First-principles data

* FePb4 (space group No. 124): HSE03 calculated bandgap energy 0.00 eV
* C20H16Br2 (space group No. 2), +1.5% biaxial strain in the (001) plane: r2SCAN+D3(BJ) calculated bandgap energy 3.30 eV